Within PBEsol on HSE06 geometries, an O vacancy (charge +2; 1.9 Å into the amorphous Al2O3 from the interface; nearest its centre are O at 1.9 Å, Al at 1.9 Å and O at 2.1 Å) in a stack of Al2O3 (amorphous) on In2O3(001) (bixbyite) (remark: atoms' shifts narrowly missed their lab check; one small model of the interface; includes a wider rearrangement of the stack) is found to have an initial-state O 1s binding-energy shift caused by the defect (one atom 1.9 Å from the defect's centre) of 0.93 eV, an initial-state Al 2p binding-energy shift caused by the defect (one atom 1.9 Å from the defect's centre) of 0.49 eV, an initial-state O 1s binding-energy shift caused by the defect (one atom 2.1 Å from the defect's centre) of 0.59 eV, an initial-state Al 2p binding-energy shift caused by the defect (one atom 2.5 Å from the defect's centre) of 0.52 eV, an initial-state O 1s binding-energy shift caused by the defect (one atom 2.7 Å from the defect's centre, the lower in value of 2 sorts there) of 0.20 eV and an initial-state O 1s binding-energy shift caused by the defect (one atom 2.7 Å from the defect's centre, the higher in value of 2 sorts there) of 0.67 eV. Within PBEsol on HSE06 geometries, an O vacancy with added S (charge +6; 0.9 Å into the amorphous Al2O3 from the interface; nearest its centre are S at 0.0 Å, O at 1.5 Å and O at 1.5 Å) in a stack of amorphous Al2O3 on amorphous InGaZn4O7 (remark: atoms' shifts narrowly missed their lab check; one small model of the interface; includes a wider rearrangement of the stack; an unsure alignment; atoms move off their sites; the passivant doesn't stay bonded at the defect) is found to have an initial-state O 1s binding-energy shift caused by the defect (one atom 3.0 Å from the defect's centre, the 2nd highest in value of 3 sorts there) of 1.10 eV, an initial-state O 1s binding-energy shift caused by the defect (one atom 3.0 Å from the defect's centre, the highest in value of 3 sorts there) of 1.21 eV, an initial-state Zn 2p binding-energy shift caused by the defect (one atom 3.0 Å from the defect's centre) of 1.58 eV, an initial-state Al 2p binding-energy shift caused by the defect (one atom 3.0 Å from the defect's centre, the lower in value of 2 sorts there) of 1.57 eV, an initial-state Al 2p binding-energy shift caused by the defect (one atom 3.0 Å from the defect's centre, the higher in value of 2 sorts there) of 1.88 eV and an initial-state O 1s binding-energy shift caused by the defect (one atom 3.3 Å from the defect's centre) of 1.83 eV.